Calculated properties

* AgInGeS4 (I-4), Ga-for-Ge substitution: the study of a defect (r²SCAN, along one configuration coordinate) room-temperature width of the acceptor's emission band 0.20 eV
* SiSe2 (silicon diselenide) (I-42d), As-for-Se substitution: the study of a defect (r²SCAN, along one configuration coordinate) room-temperature width of the acceptor's emission band 0.36 eV, defect's Huang-Rhys factor 8.8